Simulation summary

At the PET-OMat-S (machine-learned potential) level, a (11-20)-oriented HfSiC2 surface (P6_3mc) (film 6.7 angstroms in thickness) shows a surface formation energy of 1.42 J m-2.

According to DFT-PBEsol, a (111)-oriented bcc iron surface (film 12.1 angstroms in thickness) has a surface formation energy of 3.22 J m-2. Measurements on Fe (Im-3m) find a mean surface energy of 1.95 J/m² (in ultra high vacuum or helium).

At the DFT-PBE level, a (100)-oriented MnP-type nickel germanide surface (film 13.5 angstroms in thickness) shows a surface formation energy of 1.71 J m-2.

At the DFT (LDA) level, a (001)-oriented scheelite zirconium germanate surface (film 5.3 angstroms in thickness) (remark: doubtful: it includes the strain energy of another functional's geometry) shows a surface formation energy of 1.55 J m-2.